DFT results

According to hybrid DFT (HSE06), Pd₉PtAu₂ in P4/mmm has a calculated electronic band gap of 0.00 eV.
According to hybrid DFT (HSE06), LiSbS₂ in C2/c has a calculated electronic band gap of 0.89 eV.
According to r2SCAN+rVV10, Na₂PbSnS₄ in Pmn2₁ has a calculated electronic band gap of 2.17 eV.
At the hybrid DFT (HSE06) level, Ba₁₁Cd₆Sb₁₂ in C2/m shows a calculated electronic band gap of 0.68 eV.
According to hybrid DFT (HSE06), Mg₂FeRh₄Ge in P4/mmm has a calculated electronic band gap of 0.00 eV.
According to DFT (r2SCAN), Ca₂Al₃Ge in Pmm2 has a calculated electronic band gap of 0.00 eV.
At the DFT (r2SCAN) level, Ba₃MgAg₂ in P4/mmm shows a calculated electronic band gap of 0.00 eV.
At the hybrid DFT (HSE06) level, C₁₄H₈Mn₂MoN₁₂ in P1̄ shows a calculated electronic band gap of 3.36 eV.
At the hybrid DFT (HSE06) level, Ca₂RuH₆ in Fm3̄m shows a calculated electronic band gap of 3.91 eV.
According to DFT (r2SCAN), BaNi₄Sn₁₂ in Im3̄ has a calculated electronic band gap of 0.00 eV.
At the hybrid DFT (HSE06) level, TiI2Cl in Amm2 shows a calculated electronic band gap of 2.23 eV.
According to hybrid DFT (HSE06), CrSn₂F₆ in P1̄ has a calculated electronic band gap of 3.12 eV.